* Ga$_{7}$AlAs$_{8}$ (F$\bar{4}$3m), titanium replacing aluminum, alloy with ordered site occupancies: DFT-r2SCAN (remark: the spin is unsure) unpaired electrons (charge +1) 0.0, unpaired electrons (charge 0) 1, unpaired electrons (charge -1) 2, local moment on the Ti atom (charge 0, in its PAW sphere) 0.86 μB, local moment on the Ti atom (charge -1, in its PAW sphere) 1.40 μB
* single Fe adatom on hydroxylated monoclinic HfO2(-111), with 2.3 terminal OH and 2.3 bridging OH per nm², before reaction with the surface: HSE06+D3(BJ)//r²SCAN+rVV10 (remark: the same calculation in r2SCAN+rVV10 missed its lab check) binding energy against the free atom (positive if bound) 1.62 eV
* initially bare Au(100), after adsorbing 11.9 F per nm², 1.34 nm² cell: r²SCAN+rVV10 (remark: a rebuilt layer, which a real surface needn't reach; from a provisional projection) mean ICOHP of the intact back bonds to Au before the modification (lifted surface Au bonded to 2 F of the added atoms) -0.83 eV, mean ICOHP of the intact back bonds to Au after the modification (lifted surface Au bonded to 2 F of the added atoms) -0.79 eV
* ScAl (Pm-3m), Re migration by the vacancy mechanism, starting from Re on Sc's site and a vacancy of Sc, whose lowest pair has Re moved to Al's site: RPBE on r²SCAN geometries (remark: not checked against measurements; the host rearranges differently round the pair and the lone vacancy) solute-vacancy binding energy (positive if they attract) 0.83 eV
* reactant adduct in the vapor-phase protolysis step RuO(NH$_{2}$)$_{2}$F$_{2}$ + NH$_{3}$ → RuO(NH$_{2}$)$_{3}$F + HF, spin multiplicity 1: ωB97X-D3(BJ) Ru-F distance (bond that the reaction breaks) 1.90 Å, Ru-F Mayer bond order (bond that the reaction breaks) 0.73, H-N distance (bond that the reaction breaks) 1.02 Å, H-N Mayer bond order (bond that the reaction breaks) 0.98, Ru-N distance (bond that the reaction forms) 4.10 Å, Ru-N Mayer bond order (bond that the reaction forms) 0.00
* HfZrO$_{4}$ (Pc), yttrium replacing zirconium neighboring hydrogen at an interstitial site, polar orthorhombic phase, Hf and Zr in alternate (001) planes, charge -2, atom: Hf with 1 H at 2.01 Å and 7 O at 2.02 to 2.26 Å, 2.0 Å from the defect: r²SCAN ΔSCF (remark: such values missed their lab check, which had only other elements; the frozen core may make Hf's shifts 10 to 20% too large) core-level Hf 4f binding-energy shift (relative to the perfect crystal) -0.56 eV, initial-state part of the Hf 4f shift (relative to the perfect crystal) -0.45 eV, final-state (screening) part of the Hf 4f shift (relative to the perfect crystal) -0.11 eV
* rock salt MgO, boron replacing magnesium, spin state with total moment 1 μB for defect charge 0 and 0 μB for defect charge -1: HISS (remark: this method missed its lab check) transition level above valence band (0/-1) 7.02 eV, transition level below conduction band (0/-1) 0.79 eV
* NH$_{2}$NH on the methylcyclopentadienyl-modified Rh(211) slab (initial MeCp surface density 1.7 per nm²), 1.78 nm² surface supercell: rev-vdW-DF2 (remark: the layer has a lower arrangement that the search missed) net Bader charge on the adsorbate -0.20 e, work function change on adsorption -0.14 eV, highest harmonic wavenumber of the adsorbate 3347 cm-1
* one Nb adatom on unsupported monolayer 1H-MoS$_{2}$ with both S sites of one vertical column occupied by O: r²SCAN+rVV10 (remark: this method missed its lab check) energy relative to the free atom (at the transition state for passing through) -1.21 eV, energy relative to bulk Nb (at the transition state for passing through) 5.55 eV, energy relative to an adatom on the pristine sheet (at the transition state for passing through) 1.45 eV
* oxidation of the Zn–S bond in the ZnS cluster model Zn(OH)(H$_{2}$O)$_{2}$-SH by Br$_{2}$ in aqueous solution, 3 more waters included explicitly, 1 mol dm⁻³ etchant, oxidation proceeds stepwise: ωB97M-V/SMD//B3LYP-D4 (remark: this method missed its lab check; in ωB97M-V/SMD it lies below a neighboring minimum, so is no barrier from that side; includes the metal's uptake of water; the metal may hold too few waters) Gibbs energy of the second transition state relative to the separated reactants (Br-Br breaks and 2 H transfers, 25 °C) -20.8 kJ/mol
* amorphous In-Ga-Zn oxide (In:Ga:Zn = 1:2:1), Ga atom (bonded to 4 O; 3.17 Å from the defect) at interstitial H (charge -1; as H on metal; nearest metals Zn at 1.6 Å, Ga at 1.8 Å, Ga at 2.6 Å, Ga at 3.2 Å and In at 3.2 Å): DFT-r2SCAN (remark: such values missed their lab check; a learned potential made the glass; usually not the lowest form at this charge; includes a lasting rearrangement of the glass; the sign means little, as η is near 1) quadrupole coupling C_Q of ⁷¹Ga 15.4 MHz, field-gradient asymmetry η 0.99
* cyclo[C(CH3)CH(SiI2)CHCHCH] adsorbed on Sc/Si-terminated ScSi(010) (axes c < a < b): optB88-vdW//rev-vdW-DF2 (remark: the same calculation in rev-vdW-DF2 missed its lab check; some starts fell apart, so it may be short-lived) formation energy (against CH4(g), SiH4(g), HI(g) and H2(g)) 1.71 eV